DFT results

| Crystal | Case | Method | Remark | Result |
|---|---|---|---|---|
| amorphous oxide with a metal composition of In:Ga:Zn = 3:1:1 | Ga atom (with a share of the trapped electrons; neighbours O at 1.83, 1.86 and 1.86 Å; nearest metal In at 2.76 Å; 1.73 Å from the defect) at an O vacancy (charge 0; the missing O was bonded to 2 In and 1 Ga; nearest metals In at 1.6 Å, Ga at 1.7 Å, In at 2.2 Å, In at 3.1 Å and Zn at 3.5 Å) | HSE06 on r2SCAN geometries | such values missed their lab check; a learned potential made the glass | quadrupole coupling C_Q of ⁷¹Ga 12.4 MHz; field-gradient asymmetry η 0.32 |
| Si(110), with one F on each top Si atom | etch step (*Si)(*SiF)SiF2 + F2(g) → (*Si)SiF3 + *SiF2 (F2 breaking the Si-Si chain bond; once the site has reacted with 1 F2), 1.25 nm² cell | r2SCAN+rVV10 | a ligand bridges two atoms, which the equation doesn't show; the molecule's second half may instead land elsewhere or escape | zero-point correction to the reaction energy (from the separated reactants to the product) 0.09 eV |